DFT results

Within HSE06-D3//r²SCAN+rVV10, Si2Cl6 adsorbate on a hydroxylated Y2O3(111) surface (bixbyite structure) with a bridging OH coverage of 3.1 per nm² (coverage 0.52 per nm², reacted: split into Si2Cl5 (on O and Y) and Cl (on Y), 1 Si-Cl bond opened) (remark: not checked against measurements; other products may be lower) is found to have a reactive adsorption energy from the gas (negative if exothermic) of -5.63 eV.
Within rev-vdW-DF2//r²SCAN+rVV10, In(NMe2)3 adsorbed on hydroxylated bixbyite In2O3(111), with 3.4 bridging OH per nm² (coverage 0.56 per nm², reacted: InC6H19N3 (with H from the surface, on In and O)) (remark: not checked against measurements; counts from the monomer, though the vapour can be largely dimers; other products may be lower) is found to have a reactive adsorption energy from the gas (negative if exothermic) of -2.76 eV.
Within HSE06-D3//r²SCAN+rVV10, hexafluorobutadiene adsorbed on α-cristobalite SiO2(101) with 2.4 OSiMe3 and 2.4 OH per nm² (coverage 0.61 per nm², reacted: C5H3F6 (with CH3 from the surface, on Si)) (remark: not checked against measurements; one of several forms of this termination; other products may be lower) is found to have a reactive adsorption energy from the gas (negative if exothermic) of -1.25 eV.
MoCl5 adsorbed on the hydroxylated (10-10) surface of wurtzite ZnO carrying 3.0 terminal OH, 3.0 bridging OH and 3.0 H2O per nm² (coverage 0.75 per nm², reacted: split into MoOCl4 (with O from the surface, unbound) and Cl (on Zn), 1 Mo-Cl bond opened) was studied in HSE06-D3//r²SCAN+rVV10 (remark: not checked against measurements; other products may be lower), where its reactive adsorption energy from the gas (negative if exothermic) equals -3.53 eV.
NH2 adsorbed on F-terminated Si(100)-(2×1) with one F per dimer atom (coverage 0.85 per nm², reacted: its N on 2 Si, inserted into a surface bond, and in the surface 1 Si-Si bond opened) was studied in RPBE-D3//r²SCAN+rVV10 (remark: not checked against measurements; electrons probably enter the slab's conduction band, so it's sensitive to the cell and method; other products may be lower), where its reactive adsorption energy from the gas (negative if exothermic) equals -2.70 eV.
SiMe3F adsorbed on bare α-Al2O3(0001) (coverage 0.73 per nm², reacted: split into SiC2H6F (on Al and O) and CH3 (on Al), 1 Si-C bond opened) was studied in r²SCAN+rVV10 (remark: not checked against measurements; other products may be lower), where its reactive adsorption energy from the gas (negative if exothermic) equals -1.64 eV.
clean amorphous InGaZnO4 with adsorbed ClF3 (coverage 0.86 per nm², reacted: split into F2Cl (on In and O) and F (on Zn), 1 Cl-F bond opened) was studied in ωB97M-V//r²SCAN+rVV10 (remark: not checked against measurements; one small patch, and a learned potential made the glass; other products may be lower), where its reactive adsorption energy from the gas (negative if exothermic) equals -2.92 eV.
Within RPBE-D3//r²SCAN+rVV10, InMe3 adsorbed on chlorinated monoclinic HfO2(-111), with 2.3 terminal Cl and 6.9 bridging Cl per nm² (coverage 0.76 per nm², reacted: split into InCH3 (unbound) and C2H6 (unbound), 2 In-C bonds opened and 1 C-C bond formed) (remark: not checked against measurements; other products may be lower) is found to have a reactive adsorption energy from the gas (negative if exothermic) of -0.98 eV.
Within RPBE-D3//r²SCAN+rVV10, SiH3(NMe2) adsorbed on chlorinated rutile TiO2(110), with 2.6 terminal Cl and 2.6 bridging Cl per nm² (coverage 0.87 per nm², reacted: split into SiC2H8N (on O) and H (on O), 1 Si-H bond opened) (remark: not checked against measurements; electrons probably enter the slab's conduction band, so it's sensitive to the cell and method; depends on the slab's thickness; other products may be lower) is found to have a reactive adsorption energy from the gas (negative if exothermic) of -1.53 eV.
O3 on the (0001) surface of θ-TaN with a full NH layer in the positions of the next N (coverage 1.12 per nm², reacted: split into O (on Ta) and O2H (with H from the surface, on Ta), 1 O-O bond opened) was studied in r²SCAN+rVV10 (remark: not checked against measurements; an idealized termination; other products may be lower), where its reactive adsorption energy from the gas (negative if exothermic) equals -5.47 eV.
MoF6 on W(110) with one threefold-hollow O per two surface W atoms in a (2×1) arrangement (coverage 0.88 per nm², reacted: split into MoF5 (on O and W) and F (on W), 1 Mo-F bond opened) was studied in r²SCAN+rVV10 (remark: not checked against measurements; other products may be lower), where its reactive adsorption energy from the gas (negative if exothermic) equals -2.01 eV.
Within ωB97M-V//r²SCAN+rVV10, Zr(NMe2)4 adsorbed on bare monoclinic ZrO2(-111) (coverage 0.75 per nm², reacted: split into ZrC6H18N3 (on O and Zr) and C2H6N (on Zr), 1 Zr-N bond opened) (remark: not checked against measurements; other products may be lower) is found to have a reactive adsorption energy from the gas (negative if exothermic) of -4.29 eV.
O3 on a-Si3N4 with 4.3 NH2 and 4.3 NH per nm² (coverage 0.86 per nm², reacted: split into O2 (unbound) and O (on Si), 1 O-O bond opened) was studied in RPBE-D3//r²SCAN+rVV10 (remark: not checked against measurements; one small patch, and a learned potential made the glass; the surface is metastable, as it has a lower form; other products may be lower), where its reactive adsorption energy from the gas (negative if exothermic) equals -1.77 eV.
Within RPBE-D3//r²SCAN+rVV10, HCl adsorbed on bare rutile GeO2(110) (coverage 0.93 per nm², reacted: split into Cl (on Ge) and H (on O), 1 Cl-H bond opened) (remark: not checked against measurements; depends on the slab's thickness) is found to have a reactive adsorption energy from the gas (negative if exothermic) of -1.48 eV.
SF6 on unpassivated, bare Rh(111) (coverage 1.01 per nm², reacted: split into SF3 (on Rh) and 3 × F (on Rh), 3 S-F bonds opened) was studied in vdW-DF2 (remark: the same calculation in r2SCAN+rVV10 missed its lab check; other products may be lower), where its reactive adsorption energy from the gas (negative if exothermic) equals -2.77 eV.
Within HSE06-D3//r²SCAN+rVV10, AlMe3 adsorbed on Si0.5Ge0.5(100)-(2×1), with one Cl on each dimer atom (coverage 0.82 per nm², reacted: split into AlC2H6Cl (with Cl from the surface, on Cl) and CH3 (on Si), 1 Al-C bond opened) (remark: not checked against measurements; one random arrangement of the alloy; counts from the monomer, though the vapour can be largely dimers; other products may be lower) is found to have a reactive adsorption energy from the gas (negative if exothermic) of -1.67 eV.
Within HSE06-D3//r²SCAN+rVV10, AlCl3 on hydroxylated β-Ga2O3(010) with 5.8 nm⁻² terminal and 5.8 nm⁻² bridging OH (coverage 0.73 per nm², reacted: split into AlCl2 (on O) and Cl (on Ga), 1 Al-Cl bond opened) (remark: not checked against measurements; counts from the monomer, though the vapour can be largely dimers; other products may be lower) is found to have a reactive adsorption energy from the gas (negative if exothermic) of -3.18 eV.
adsorbed SiH2Cl2 on clean RuAl(110) (coverage 1.00 per nm², reacted: split into SiCl (on Ru), 2 × H (on Ru) and Cl (on Al and Ru), 2 Si-H and 1 Si-Cl bonds opened) was studied in rev-vdW-DF2 (remark: the same calculation in r2SCAN+rVV10 missed its lab check; other products may be lower), where its reactive adsorption energy from the gas (negative if exothermic) equals -4.01 eV.
Within rev-vdW-DF2//r²SCAN+rVV10, BCl3 adsorbed on Ge(100)-(2×1), with one OH and one H on each dimer, and every OH on the same side of the row (coverage 0.78 per nm², reacted: split into BOHCl2 (with OH from the surface, unbound) and Cl (on Ge), 1 B-Cl bond opened) (remark: not checked against measurements; other products may be lower) is found to have a reactive adsorption energy from the gas (negative if exothermic) of -1.78 eV.
Within rev-vdW-DF2, TMI on a clean Co(0001) surface (coverage 1.19 per nm², reacted: split into InCH3 (on Co) and 2 × CH3 (on Co), 2 In-C bonds opened) (remark: the same calculation in r2SCAN+rVV10 missed its lab check) is found to have a reactive adsorption energy from the gas (negative if exothermic) of -2.92 eV.
Within r²SCAN+rVV10, atomic Cl adsorbed on GaN(0001), with H on three in four of the top Ga atoms (coverage 0.95 per nm², reacted: on 1 Ga, H2 came loose from the slab, and in the surface 2 Ga-H bonds opened and 1 H-H bond formed) (remark: not checked against measurements; the slab has an unscreened polarization field; other products may be lower) is found to have a reactive adsorption energy from the gas (negative if exothermic) of -2.51 eV.
Within HSE06-D3//r²SCAN+rVV10, H2 adsorbed on a free monolayer of MoS2, with one top S in 16 missing (coverage 0.72 per nm², reacted: split into 2 × H (on Mo), 1 H-H bond opened) (remark: not checked against measurements; other products may be lower) is found to have a reactive adsorption energy from the gas (negative if exothermic) of -0.54 eV.
Within vdW-DF2, InCl3 on unpassivated, bare Mo(110) (coverage 0.89 per nm², reacted: split into In (on Mo) and 3 × Cl (on Mo), 3 In-Cl bonds opened) (remark: the same calculation in r2SCAN+rVV10 missed its lab check; counts from the monomer, though the vapour can be largely dimers) is found to have a reactive adsorption energy from the gas (negative if exothermic) of -5.04 eV.
Within r²SCAN+rVV10, W(CO)6 adsorbed on bare NiAl(110) (coverage 1.08 per nm², reacted: split into WC5O5 (on Al and Ni) and CO (on Ni), 1 W-C bond opened) (remark: this method missed its lab check; other products may be lower) is found to have a reactive adsorption energy from the gas (negative if exothermic) of -1.93 eV.